Computed values

crystal; space group; case; method; remark; result; measured
ZrWGe₂; P-6m2; -; DFT (LDA); -; volume 17.7 Å^3/atom; -
Ti2VC3; Immm; +0.5% biaxial strain in the (100) plane; DFT-PBEsol; -; "lattice parameter a 2.982 Å; b-axis lattice constant 4.253 Å; cell length c 9.032 Å; mass density 5.298 g cm⁻³; nearest-neighbor distance averaged over all atoms 2.108 Å; minimum first-shell coordination distance d_min of Ti 2.123 Å"; -
α-quartz SiO2; P3121; -; rSCAN; doubtful: it includes the strain energy of another functional's geometry; E_form -3.07 eV atom⁻¹; formation enthalpy -910.94 kJ/mol (alpha, 298 K)
anti-Ruddlesden–Popper Ca₄Bi₂O; -; -; DFT-PBE; -; volume 27.0 Å^3/atom; -